First-principles data

compound	symmetry	system	functional	remark	substitutional energy [eV]
Sr2Au4AgZn3	C222	Co substituting for Zn (5-fold site), 1 in 9	DFT-LDA	doubtful: it includes the strain energy of another functional's geometry	1.74
Fe2NiAl3	P4/mmm	Sn(Al) defect (next to 6 Al, 4 Fe and 4 Ni), substitution level 1/12	MACE-MPA-0 (machine-learned potential)	-	1.64
CaAg2GaS4	I-42m	Te(S) defect, substitution level 1/16	MACE-MPA-0 (machine-learned potential)	-	0.51
SbPbF7	P-1	Sn(Pb) defect, substitution level 1/4	DFT-LDA	doubtful: it includes the strain energy of another functional's geometry	0.38
TiCoSi	P-62m	Ag(Co) defect, substitution level 1/9	DFT-LDA	doubtful: it includes the strain energy of another functional's geometry	1.78
inverse trirutile WV2O6	-	Cl(O) defect (site 1 of 2), substitution level 1/24	r2SCAN meta-GGA	-	3.26
SrRhPF	P4/nmm	Sb substituting for P, 1 in 8	vdW-DF3-opt1	doubtful: it includes the strain energy of another functional's geometry	0.94
LiSr3IrO6	R-3c	Co(Ir) defect, substitution level 1/4	r2SCAN+rVV10	doubtful: the run may have ended in a false, metastable or unconverged electronic or spin state	-0.35
AgGa3As2Se2	P-4m2	Al(Ga) defect (next to 2 As and 2 Se), substitution level 1/12	BLYP	doubtful: it includes the strain energy of another functional's geometry	-0.95
Hf2TiNi4Si4	Immm	Ag(Ni) defect, substitution level 1/12	HSE06 hybrid DFT	-	2.32
GaAl5PAs5	Pmm2	Si(P) defect, substitution level 1/4	r2SCAN+rVV10	-	2.37
NbS3-I	P-1	Pb substituting for Nb (site 1 of 2), 1 in 8	r2SCAN+rVV10	-	3.57
Mo3Al8	C2/m	Cd(Al) defect (site 2 of 4), substitution level 1/24	SevenNet-0 (machine-learned potential)	doubtful: it relaxed to a cell whose proportions differ from the given one's by over 8%	1.08
RhCu8	I4/mmm	Ag(Cu) defect (next to 10 Cu and 2 Rh), substitution level 1/24	r2SCAN meta-GGA	-	0.59
β-lithium orthotantalate	C2/c	Se(O) defect (site 4 of 4), substitution level 1/16	DFT-LDA	doubtful: it includes the strain energy of another functional's geometry	5.38
Ba2MgAl7	P-4m2	Pb(Mg) defect, substitution level 1/4	SG4	-	0.01
BaAuCu	P-6m2	Zn(Au) defect, substitution level 1/8	GGA-PBEsol	-	0.91
Mg2ScBiO6	R3	Sn substituting for Bi, 1 in 4	mBEEF	doubtful: it includes the strain energy of another functional's geometry	-0.63
MgZn6S3Te4	Cm	As(Te) defect (site 3 of 4), substitution level 1/12	r2SCAN+D3(BJ)	doubtful	1.21
In3Ga2Al3As8	Cm	S substituting for As (site 4 of 8), 1 in 24	SOGGA	doubtful: it includes the strain energy of another functional's geometry	0.08
Ba3ZrFe2O9	P-3m1	K substituting for Ba (site 2 of 2), 1 in 9	r2SCAN meta-GGA	doubtful: the cells may differ in a second way, such as a distortion that only some of them made, so their differences needn't come from the stated change	3.93
L12 VCo3	-	Al(Co) defect, substitution level 1/24	PET-OMat-S (machine-learned potential)	-	-0.44
iron dititanate	P-1	N(O) defect (next to 2 Fe and 2 Ti), substitution level 1/20	GGA-PBEsol	doubtful: it relaxed to a cell whose proportions differ from the given one's by over 8%	2.80
ZrVN2	I4_1/amd	Cr(V) defect, substitution level 1/8	MACE-MPA-0 (machine-learned potential)	not the ground state	0.86